Simulation summary

AgCu4 (#129) was studied in DFT (PBEsol), where its E_f equals 0.0 eV/atom.
A neutral Cu vacancy in Ba2IrCu (#160) (28-site supercell) was studied in DFT-LDA, where its density of electronic states g(E) within roughly 0.4 eV on either side of the Fermi level equals 0.710 states/eV per atom.
Within MACE-MPA-0 (machine-learned potential), Zr4CoNi (#67) is found to have a volume of 19 Å3/atom.
Within DFT (PBEsol), an Ag dopant on an Al site in NiAl2O4 (nickel aluminate) (#141) (substitution level 1/8) is found to have a density of electronic states g(E) within roughly 0.4 eV on either side of the Fermi level of 0.412 states/eV per atom, an electron spin polarization in an energy window around EF of -69.68 %, a total spin magnetic moment of the cell of 8.892 μB and a largest atomic spin magnetic moment of 1.616 μB.
Within HSE12s, Ge5Si9C2 (#25) is found to have a density of electronic states g(E) within roughly 0.4 eV on either side of the Fermi level of 0.014 states/eV per atom.
A Ti dopant on a Ta site in CuTa2O6 (copper(II) tantalate) (#44) (substitution level 1/8) was studied in vdW-DF2 (remark: doubtful), where its calculated largest energy gap near the Fermi level equals 1.919 eV. In experiments on undoped CuTa2O6 (phase not stated), the band gap is 2.4 eV (approximate).
A Zr dopant on a Ta site (site 2 of 2) in SrTa4O11 (#182) (substitution level 1/8) was studied in DFT (PBEsol) (remark: doubtful), where its total spin magnetic moment of the cell equals 0.244 μB and its largest atomic spin magnetic moment equals 0.034 μB.
A (010)-oriented surface of Pb4SSeTe2 (#8) (film 6.6 angstroms in thickness) was studied in DFT (PBEsol), where its surface energy σ equals 0.5 J/m².
A (110)-oriented surface of ZrNi5Al4 (#123) (film 8.2 angstroms in thickness) was studied in r2SCAN meta-GGA, where its mean NN distance equals 2.453 angstrom, its slab thickness between the outermost nuclei equals 6.684 angstrom and its shortest nearest-neighbor distance equals 2.368 angstrom.
A (11-20)-oriented surface of CeTi2O6 (#162) (film 10.1 angstroms in thickness) was studied in MGGAC, where its IP equals 7.6 eV.
Within r2SCAN+SOC, TiRh2Si (I4/mmm) is found to have a calculated bandgap energy of 0.0 eV.
Within vdW-DF-C09, a neutral Se vacancy (6-fold site) in Sn3Se4 (#166) (28-site supercell) is found to have a density of electronic states g(E) within roughly 0.4 eV on either side of the Fermi level of 0.429 states/eV per atom.
Within SevenNet-0 (machine-learned potential), VFe3Mn2Ge2N2 (#42) (remark: doubtful) is found to have an E_mix (ref. Fe2MnGeN and V2MnGeN, both I4/mcm) of -9.193 meV per atom.
Zr12ON3 (P312) was studied in r2SCAN meta-GGA, where its density equals 6.540 g/cc, its mean NN distance equals 2.271 angstrom, its lattice parameter a equals 5.712 angstrom, its c lattice constant equals 10.36 angstrom, its average distance d_avg from O to the 6 nearest atoms equals 2.295 angstrom and its average distance d_avg from N to the 6 nearest atoms equals 2.270 angstrom.
Ga substituting for B (4-fold site) in VB3 (C2/m) (1 in 18) was studied in DFT-LDA, where its density of electronic states g(E) within roughly 0.4 eV on either side of the Fermi level equals 0.209 states/eV per atom.
A (11-20)-oriented surface of CaCuAs (#187) (film 4.1 angstroms in thickness) was studied in r2SCAN meta-GGA, where its IP equals 3.4 eV.